First-principles data

Calculations on Sr3Ag2As3 [Immm, orthorhombic] with DFT-r2SCAN yield a shear modulus of 27 GPa and an elastic modulus of 70 GPa. With r²SCAN+U, we obtain for ScTi2O5 [Cc, monoclinic] a ΔEf of -3.45 eV/atom. With r²SCAN+rVV10, we obtain for Cs3K(TeO3)2 [P321] an electron DOS mass of 2.76 mₑ, a m*_DOS,h of 5.85 mₑ, a minimum CB to CB+1 separation ΔE_min around the CBM of 0.57 eV, an electron effective mass in the lightest direction of 1.42 mₑ, a maximum directional electron effective mass of 4.68 mₑ and a splitting between the spin-up and spin-down conduction band minima of 0.00 eV. Experimentally, ZnSnP2 (chalcopyrite, I-42d) has a bulk modulus of 69.4 GPa (298 K). With DFT-r2SCAN, we obtain for ZnSnP2 [Cm] a bulk modulus B0 of 74 GPa. Calculations on the (001) face of NbCu2Au15In2 [Pm, monoclinic] with DFT-r2SCAN yield a specific surface energy of 0.89 J m-2. Calculations on LuBi3O6 [P-1, triclinic] with r²SCAN+U yield a ΔEf of -1.94 eV/atom. With DFT-r2SCAN, we obtain for the (221) face of Heusler MgNi2Sb (nonmagnetic calculation) (remark: perhaps lowered by a distortion) a specific surface energy of 0.90 J m-2. Calculations on Hf3Os2Pd2 [I4/mmm] with DFT-r2SCAN yield a ΔEf of -0.78 eV/atom.